Calculations on the (100) surface of ZrCuGe in Pnma (ending in Zr over Cu) with r2SCAN meta-GGA yield a WF of 2.78 eV. Calculations on the (0 1 0) face of LaPdGe₂ in No. 63 (Pd-terminated, with 2 Ge beneath) with r2SCAN meta-GGA yield a WF of 4.66 eV. With r2SCAN meta-GGA, we obtain for the (101̄1) face of 6H-perovskite Ba₃FeIr₂O₉ (Fe-terminated, with Ba₂O₆ beneath) a WF of 3.94 eV. Calculations on the (1 1 0) face of Ag₂CuPSe₄ in No. 82 (Se-terminated, with AgCu beneath) with r2SCAN meta-GGA yield a WF of 5.79 eV.